First-principles data

When AgAu6Zn2 (P-62m) is calculated with r2SCAN, the reflectivity for light of wavelength 450 nm is 57 %, the reflectivity for light of wavelength 550 nm is 71 %, the reflectivity for light of wavelength 633 nm is 75 % and the reflectivity for light of wavelength 650 nm is 77 %.
When Rh3 Ti5 (P4/mmm, No. 123) is calculated with r2SCAN, the reflectivity for light of wavelength 450 nm is 50 %, the reflectivity for light of wavelength 550 nm is 59 %, the reflectivity for light of wavelength 633 nm is 58 % and the reflectivity for light of wavelength 650 nm is 58 %.
When Cs3Tl2Br5Cl2 (I4/mmm) is calculated with r²SCAN+rVV10, the reflectivity for light of wavelength 450 nm is 9 %, the reflectivity for light of wavelength 550 nm is 11 %, the reflectivity for light of wavelength 633 nm is 8 % and the reflectivity for light of wavelength 650 nm is 7 %.
We ran r2SCAN on Ca2Ir3PdGa4 (P-4m2) and found that its reflectivity for light of wavelength 450 nm is 56 %, its reflectivity for light of wavelength 550 nm is 62 %, its reflectivity for light of wavelength 633 nm is 62 % and its reflectivity for light of wavelength 650 nm is 62 %.
When TbNi2Sb2 (P4/nmm) is calculated with r2SCAN, the reflectivity for light of wavelength 450 nm is 47 %, the reflectivity for light of wavelength 550 nm is 51 %, the reflectivity for light of wavelength 633 nm is 52 % and the reflectivity for light of wavelength 650 nm is 52 %.
When N1 Pd1 V1 Zr2 (P4/mmm, No. 123) is calculated with r2SCAN, the reflectivity for light of wavelength 450 nm is 50 %, the reflectivity for light of wavelength 550 nm is 52 %, the reflectivity for light of wavelength 633 nm is 51 % and the reflectivity for light of wavelength 650 nm is 51 %.
When K3 O4 Tl2 (C2/c, No. 15) is calculated with r2SCAN, the reflectivity for light of wavelength 450 nm is 13 %, the reflectivity for light of wavelength 550 nm is 9 %, the reflectivity for light of wavelength 633 nm is 10 % and the reflectivity for light of wavelength 650 nm is 10 %.
We ran r2SCAN on In1 Mg3 Sc1 (R3m, No. 160) and found that its reflectivity for light of wavelength 450 nm is 55 %, its reflectivity for light of wavelength 550 nm is 63 %, its reflectivity for light of wavelength 633 nm is 65 % and its reflectivity for light of wavelength 650 nm is 65 %.
We ran r2SCAN on Ge1 Ru1 Y1 (Pnma, No. 62) and found that its reflectivity for light of wavelength 450 nm is 46 %, its reflectivity for light of wavelength 550 nm is 45 %, its reflectivity for light of wavelength 633 nm is 47 % and its reflectivity for light of wavelength 650 nm is 49 %.
We ran r2SCAN on Mn2RuN (R3m) and found that its reflectivity for light of wavelength 450 nm is 59 %, its reflectivity for light of wavelength 550 nm is 58 %, its reflectivity for light of wavelength 633 nm is 58 % and its reflectivity for light of wavelength 650 nm is 59 %.
We ran r2SCAN on L12 ScIn3 and found that its reflectivity for light of wavelength 450 nm is 60 %, its reflectivity for light of wavelength 550 nm is 71 %, its reflectivity for light of wavelength 633 nm is 72 % and its reflectivity for light of wavelength 650 nm is 72 %.
When Ni2 Se1 Ta1 Te1 (Pnma, No. 62) is calculated with r²SCAN+rVV10, the reflectivity for light of wavelength 450 nm is 43 %, the reflectivity for light of wavelength 550 nm is 45 %, the reflectivity for light of wavelength 633 nm is 50 % and the reflectivity for light of wavelength 650 nm is 50 %.
When Ga3 Rh1 Si2 Y3 (P-62m, No. 189) is calculated with r2SCAN, the reflectivity for light of wavelength 450 nm is 53 %, the reflectivity for light of wavelength 550 nm is 47 %, the reflectivity for light of wavelength 633 nm is 51 % and the reflectivity for light of wavelength 650 nm is 53 %.
When Au1 Ba1 In1 (P-62m, No. 189) is calculated with r2SCAN, the reflectivity for light of wavelength 450 nm is 40 %, the reflectivity for light of wavelength 550 nm is 52 %, the reflectivity for light of wavelength 633 nm is 60 % and the reflectivity for light of wavelength 650 nm is 60 %.
When Ti5Si2Te (I4/mcm) is calculated with r2SCAN, the reflectivity for light of wavelength 450 nm is 43 %, the reflectivity for light of wavelength 550 nm is 50 %, the reflectivity for light of wavelength 633 nm is 49 % and the reflectivity for light of wavelength 650 nm is 50 %.
We ran r2SCAN on YPd5Al2 (I4/mmm) and found that its reflectivity for light of wavelength 450 nm is 51 %, its reflectivity for light of wavelength 550 nm is 47 %, its reflectivity for light of wavelength 633 nm is 47 % and its reflectivity for light of wavelength 650 nm is 48 %.